Calculated properties

La3PS3 (R3c, rhombohedral) by r²SCAN → density 5.27 g/cm³, energy above competing phases -8 meV/atom, cohesive energy 5.76 eV/atom
double perovskite strontium yttrium niobate, interstitial O by r²SCAN → binding energy of one added O atom -0.70 eV, volume that one added O atom takes up 7.1 Å³, change of the cell's net moment with one O atom added 0.00 μB
AcBO3 (P21/m), (001) surface by r2SCAN+rVV10 → surface energy 0.8 J/m2
Li2PdO2 (Immm, orthorhombic) by HSE06 → calculated least direct gap 3.73 eV
Ba2CuNiN2 (P21/m, monoclinic) by r²SCAN → density 5.70 g/cm³, cohesive energy 4.23 eV/atom
PdP2Br2 (P21/c) by r²SCAN → calculated band gap of a free layer 1.42 eV
TiPt2Au (P4/nmm) by r²SCAN → volume 16 Å³/atom
Sr2CuO4 (I4/mmm, tetragonal), neutral O vacancy defect, O-rich by r²SCAN → formation energy -0.1 eV